{"compound": "P21/c Ba2TiO4(10-1) on Fm-3m PbS(110)", "method": "r2SCAN+rVV10", "separation work [J m⁻²]": 0.865, "closest atomic contact across the interface [Å]": 2.29, "interface dipole potential [eV]": -0.830}